Task: estimate the PBE+U result for Cu4SO [P-43m, #215].
Answer: hole effective mass (harmonic mean over directions) 0.621 m₀

Q: What does PBE give for a neutral Te-on-Cu antisite (TeCu) in chalcopyrite copper gallium ditelluride (pure-element reservoirs, 32-atom supercell)?
A: The E_form is 2.26 eV.

Task: estimate the PBE result for the (11-20) surface of AgCuBr2 [P3m1] (8.3 Å film).
Answer: mean nearest-neighbour (NN) spacing 2.463 angstrom, geometric slab thickness excluding atomic radii 6.912 angstrom and closest atom–atom distance 2.385 angstrom

Q: What does PBEsol give for Hf2TaNbC4 [P2/m, #10]?
A: The cell length a is 5.529 angstrom, the lattice constant b is 3.190 angstrom and the c is 5.546 angstrom.

Task: estimate the EAM (force field) result for Co2Cu3 [R-3m, #166].
Answer: C44 48.31 GPa and Poisson's ratio from the Hill-averaged bulk and shear moduli 0.312

Q: What does LDA give for the (11-20) surface of HgGaAlO4 [R3m, #160] (6.3 Å thick film) (remark: doubtful: it includes the strain energy of another functional's geometry)?
A: The surface formation energy is 1.14 J m⁻².

Task: estimate the PBEsol result for Al4P3As [I-42m, #121] ((001) biaxial strain, ε_∥ = -0.5%).
Answer: calculated maximum bandgap in the neighbourhood of the Fermi energy 1.232 eV and calculated E_LUMO − E_HOMO 1.232 eV

Q: What does WC give for the (100) surface of BaAl4 [I4/mmm, #139] (9.0 Å thick film)?
A: The work function Φ is 3.08 eV.

Q: What does rVV10 give for Al4B24CN27 [P1]?
A: The largest on-site spin moment is 0.243 μB.

Task: estimate the PBE result for Zn substituting for Ga in A15 Mo3Ga [Pm-3n] (25% Zn).
Answer: average DOS within approximately ±0.4 eV of the Fermi level 0.465 states/eV per atom

Task: estimate the PBEsol result for a neutral Si vacancy (next to 2 Ge and 2 Si) in Ge3Si5 [Amm2] (32-atom cell, Ge-rich) (remark: doubtful).
Answer: E_form 3.02 eV

Task: estimate the PBEsol result for CoAuGeSi [Pmn21, #31].
Answer: atomic volume 14.6 A^3/atom